Calculated properties

ordered Hf0.5Zr0.5O2 [Pc, monoclinic], F–C complex (F_O–C_O), polar orthorhombic phase, Hf and Zr in alternate (001) planes, charge 0, spin 1/2, on the O site with 1 Hf and 2 Zr at a mean 2.11 Å and the O site with 2 Hf and 2 Zr at a mean 2.19 Å, about C1 symmetry, nucleus: Hf with 6 O at 2.07 to 2.31 Å and 1 C at 2.26 Å, 2.26 Å from the atom with the most spin by r²SCAN on HSE06 geometries (remark: this charge is never the stable one) -> site spin magnetisation (Voronoi-cell integration) 0.046 electrons
amorphous In-Ga oxide (In:Ga = 1:5), O atom (bonded to 1 In and 2 Ga; 3.61 Å from the defect) at an O vacancy (charge +2; the missing O was bonded to 1 In and 2 Ga; nearest metals Ga at 2.5 Å, In at 2.7 Å, In at 3.4 Å, Ga at 3.6 Å and Ga at 3.7 Å) by LAK on r²SCAN geometries (remark: such values missed their lab check; a learned potential made the glass; includes a lasting rearrangement of the glass) -> ¹⁷O NMR quadrupolar coupling parameter C_Q 6.13 MHz
cubic AlAs, vacancy–Si complex (V_Al–Si_Al), lowest-energy configuration for each charge state by r2SCAN meta-GGA (remark: not checked against measurements) -> P_min (q = -2, E_F at VBM), lowest principal value of the elastic dipole tensor P_ij (P > 0 for expansion) -7.6 eV, P_2 (principal elastic dipole components ordered P_1 ≤ P_2 ≤ P_3, positive = expansive), q = -2, E_F = E_VBM -7.0 eV, maximum principal elastic dipole, charge -2, E_F − E_VBM = 0 (positive for expansion) -6.2 eV
amorphous In-Zn oxide (In:Zn = 1:5), O atom (bonded to 1 In and 3 Zn; 2.87 Å from the defect) at an O vacancy holding one H (charge +1; as H on metal; the missing O was bonded to 2 In and 1 Zn; nearest metals Zn at 2.0 Å, In at 2.1 Å, In at 2.5 Å, Zn at 2.8 Å and Zn at 3.2 Å) by LAK on r²SCAN geometries (remark: such values missed their lab check; a learned potential made the glass) -> ¹⁷O NMR quadrupolar coupling parameter C_Q -2.03 MHz
RhAl [Pm-3m, cubic], Zr at the Rh position, chemical-potential range limited by precipitation of the pure elements or by vacancies forming spontaneously, without other compounds as competing phases by optB86b-vdW on r²SCAN geometries (remark: not checked against measurements; may not be converged with the cell's size) -> defect formation energy of dissolved Zr, Rh-rich chemical potentials, bulk Zr reference 2.99 eV, defect formation energy of dissolved Zr, Al-rich chemical potentials, bulk Zr reference 1.26 eV
lone Mg adatom at a square-microfaceted A step on Ag(111) by DFT (PBEsol) (remark: the same calculation in r2SCAN+rVV10 missed its lab check on barriers) -> upper-terrace surface diffusion activation energy, hop mechanism 0.045 eV, activation energy for adatom hopping along the foot of the step 0.243 eV, step-descent barrier by hopping, from the upper step edge 0.374 eV, Ehrlich–Schwöbel barrier via hopping (saddle-point energy at the step minus that on the terrace) 0.358 eV, step-descent barrier by exchange, from the upper step edge 0.326 eV, Ehrlich–Schwoebel barrier for exchange (step-descent saddle energy minus terrace saddle energy) 0.310 eV
α-quartz SiO2(0001) with 9.7 geminal silanols per nm², after adding 2.8 HCl per nm², one impact of a neutral 25 eV Ar atom, incident along the normal, aimed at a point 0.1 Å from the highest Si atom, on a line that passes 1.83 Å from H 1.2 Å above the top and 1.46 Å from H 0.7 Å above the top, slab at 0 K by RPBE on r²SCAN geometries (remark: not checked against measurements; a longer run might end differently; one trajectory, not a mean) -> lasting change in total energy on going from the undisturbed target and free incident particle to the relaxed target plus any departed particles at rest 3.67 eV
4H-SiC [P63mc, hexagonal], vacancy–Sc complex (V_C–Sc_Si), 4H polytype, charge -2, spin 1/2, on the hexagonal site of C and the quasi-cubic site of Si, about Cs symmetry, nucleus: Si with 4 C at 1.87 to 1.89 Å, 5.83 Å from the atom with the most spin, mean of 2 alike by DD-PBE0 on HSE06 geometries -> site spin magnetisation (Voronoi-cell integration) 0.003 electrons
hexagonal La2O3, Zn at the La position, charge -2, spin 1/2, about Cs symmetry, nucleus: O with 1 Zn at 2.14 Å and 3 La at 2.40 to 2.43 Å, 2.14 Å from the atom with the most spin, mean of 3 alike by HSE06 hybrid DFT (remark: this charge is never the stable one) -> principal component of A(¹⁷O) with the smallest absolute value -49.4 MHz, intermediate-magnitude principal value of the ¹⁷O hyperfine tensor -49.5 MHz, largest-magnitude principal value of the ¹⁷O hyperfine tensor -67.3 MHz, core spin-polarisation contribution to A_iso(¹⁷O) 4.07 MHz
Mg/Hf co-substituted wurtzite Al0.75Sc0.25N with cation-site fractions of 4.17% Mg and 4.17% Hf, stress-free, single Al32Sc12Hf2Mg2N48 special quasirandom structure, collective polarization reversal through the hexagonal-BN-like intermediate by r²SCAN+rVV10 (remark: not checked against measurements) -> energy barrier for polarization reversal 87.4 meV per formula unit, energy difference between the reversed and initial states at fixed dopant positions 11.8 meV per formula unit, spontaneous polarisation along c, taken as half the switched charge 111.6 μC cm⁻²
the reaction Mo(C6H6)2* → Mo(cyclo[CCHCHCHCHCH])(C6H6)* + H* on Mo(321) precovered with 10.8 O per nm², 1.67 nm² cell by optB88-vdW//rev-vdW-DF2 (remark: the same calculation in rev-vdW-DF2 missed its lab check on clean surfaces' barriers; includes a transfer of charge that depends on the cell, and is probably overstated; an adsorbed state may be short-lived; it may split as it lands) -> activation energy from the adsorbed reactant 0.80 eV
non-crystalline In–Ga–Zn oxide with [In]:[Ga]:[Zn] = 1:3:6, Ga atom (bonded to 4 O; 2.85 Å from the defect) at an O vacancy holding one H (charge +1; as H on metal; the missing O was bonded to 1 Ga and 2 Zn; nearest metals Zn at 1.8 Å, Ga at 1.8 Å, Ga at 2.8 Å, Zn at 2.9 Å and Zn at 3.4 Å) by LAK on r²SCAN geometries (remark: such values missed their lab check; a learned potential made the glass) -> ⁷¹Ga quadrupole coupling C_Q (eQV_zz/h) 12.6 MHz